| Formula | Space group | System | Functional | Result |
|---|---|---|---|---|
| titanium vanadium carbide TiVC$_2$ | R$\bar{3}$m, #166 | - | DFT-r2SCAN | phonon-limited resistivity at 300 K along the most conductive direction (r2SCAN, with any spin-orbit correction) 25.00 μΩ cm |
| intermetallic Li$_3$MgGa$_2$ | P6$_3$/mmc, #194 | - | DFT-r2SCAN | phonon-limited resistivity at 300 K along the most conductive direction (r2SCAN, with any spin-orbit correction) 28.52 μΩ cm |
| Nb3Ni | Pm-3n | - | DFT-r2SCAN | phonon-limited resistivity at 300 K along the most conductive direction (r2SCAN, with any spin-orbit correction) 98.24 μΩ cm |
| Nb2InC MAX phase | P63/mmc | - | DFT-r2SCAN | phonon-limited resistivity at 300 K along the most conductive direction (r2SCAN, with any spin-orbit correction) 19.94 μΩ cm |
| GeN$_2$Ti$_3$ | P6$_3$/mmc, #194 | - | DFT-r2SCAN | phonon-limited resistivity at 300 K along the most conductive direction (r2SCAN, with any spin-orbit correction) 40.31 μΩ cm |
| Sc2ZrN3 | Immm | - | DFT-r2SCAN | phonon-limited resistivity at 300 K along the most conductive direction (r2SCAN, with any spin-orbit correction) 10.44 μΩ cm |
| ErPdCu4 | F-43m | - | DFT-r2SCAN | phonon-limited resistivity at 300 K along the most conductive direction (r2SCAN, with any spin-orbit correction) 16.45 μΩ cm |
| yttrium zirconium nitride Y$_3$ZrN$_4$ | Cmmm, #65 | - | DFT-r2SCAN | phonon-limited resistivity at 300 K along the most conductive direction (r2SCAN, with any spin-orbit correction) 16.22 μΩ cm |
| yttrium scandium oxide Y$_2$Sc$_2$O | P4/mmm, #123 | - | DFT-r2SCAN | phonon-limited resistivity at 300 K along the most conductive direction (r2SCAN, with any spin-orbit correction) 47.74 μΩ cm |
| intermetallic Ti$_2$Ni$_3$Cu$_3$ | Pmm2, #25 | spin-orbit: if heavy | DFT-r2SCAN | phonon-limited resistivity at 300 K along the most conductive direction (r2SCAN, with any spin-orbit correction) 14.65 μΩ cm; r2SCAN electrical resistivity anisotropy ratio (max/min, including any SOC correction) 1.90; phonon-limited resistivity at 77 K from the Ziman formula (r2SCAN, including any spin-orbit correction) 2.42 μΩ cm; temperature coefficient of the phonon-limited resistivity at 300 K 0.375 % per K; electron Drude lifetime τ$_D$ at T = 300 K from r2SCAN, with spin–orbit correction if any 19.6 fs; Drude plasma frequency from r2SCAN, SOC-corrected where applicable 3.62 eV |
| BC$_2$Y$_2$ | I4/mmm, #139 | - | DFT-r2SCAN | phonon-limited resistivity at 300 K along the most conductive direction (r2SCAN, with any spin-orbit correction) 16.60 μΩ cm |
| intermetallic BaPd$_2$Zn$_2$ | Fddd, #70 | - | DFT-r2SCAN | phonon-limited resistivity at 300 K along the most conductive direction (r2SCAN, with any spin-orbit correction) 23.05 μΩ cm |